Computed values

We ran r2SCAN+rVV10 on TiHf3Se5Te3 (P3m1) (at 4 GPa) (remark: without LO-TO splitting) and found that its maximum zone-center phonon frequency (no LO-TO splitting) is 297 cm^-1. We ran r2SCAN+D3(BJ) on SrN3F (P21/m) and found that its electron effective mass m* is 1.33 m₀. When Ca2AgIn (P4/mmm) is calculated with LDA, the E_form is -0.42 eV/atom. When AlGa2Ni2 (P-3m1) (under biaxial strain of +1% in the (0001) plane) is calculated with HSE06, the volume is 13.8 Å^3/atom.